First-principles data

Calculations on In2 Lu3 Sc1 Zn2 (I4mm, #107) with HSE12s yield a volume of 22.8 Å³/atom.